Calculated properties

When Ta3Mn8In (P3m1) is calculated with r2SCAN meta-GGA, the mean Bader charge on tantalum atoms is 0.66 e, the mean Bader charge on manganese atoms is -0.24 e and the mean Bader charge on indium atoms is -0.02 e.